Simulation summary

P4$_2$/mnm TiO$_2$(110) on a P6$_3$/mmc MoTe$_2$(0001) substrate, fit 2; r2SCAN+rVV10; work of separation: 0.304 J/m²; shortest distance across: 3.18 Å; interface dipole: 0.323 eV
ZnS(001) covered by Bi; r²SCAN; interface energy: 0.784 J/m²
I4/mmm In(101) on a Fd$\bar{3}$m LaNi$_2$(111) substrate, fit 4; r2SCAN+rVV10; work of separation: 2.32 J/m²; shortest distance across: 2.53 Å; contact potential: 0.703 eV
C2/m MgV$_2$O$_6$(001) grown on Fd$\bar{3}$m Si(111), fit 3; r2SCAN+rVV10 with HSE06 band edges; valence offset (film less substrate): -2.68 eV; conduction offset (film less substrate): 0.188 eV
BaF$_2$(110)/Au(111) interface; r2SCAN+rVV10 with HSE06 band edges; electron barrier: 5.01 eV
Cmcm ScGe2(001) on F-43m GaN(110); r2SCAN+rVV10; shortest distance across: 1.95 Å; interface dipole: -0.163 eV
Tl in Al at 500 K; r²SCAN; free energy of segregation to grain boundaries: -0.781 eV; segregation energy at the deepest site: -1.06 eV; volume added per dissolved atom: 13.0 Å³
Fm$\bar{3}$m TiN(100) on a P4/mmm FePt(001) substrate; r2SCAN+rVV10; work of separation: 2.58 J/m²; shortest distance across: 1.94 Å; contact potential: -1.70 eV
P6$_3$/mmc Mg(0001) on a Pm$\bar{3}$n V$_3$Ge(111) substrate; r2SCAN+rVV10; work of separation: 2.27 J/m²; shortest distance across: 2.73 Å; contact potential: -0.0405 eV
P42/nmc ZrO2(001) on I4mm Pb2ZrTiO6(110) [perovskite (100)]; r2SCAN+rVV10 with HSE06 band edges; valence offset (film less substrate): -1.54 eV
Pnma GdScO$_3$(001) grown on Fd$\bar{3}$m Mg$_2$GeO$_4$(110); r2SCAN+rVV10 with HSE06 band edges (remark: 4f levels left out); valence offset (film less substrate): 0.855 eV; conduction offset (film less substrate): 1.89 eV
P63/mmc Ti(0001) on I-42m Ag2BaGeS4(100); r2SCAN+rVV10 with HSE06 band edges (remark: this method failed a lab check: a barrier's change between two metals on one substrate); electron barrier: 0.686 eV; hole barrier: 0.941 eV